Calculated properties

Co2TaTi5 (space group P-4m2) by DFT-r2SCAN => lowest q = 0 optical phonon frequency ν_opt (minus sign if imaginary) 97.76 1/cm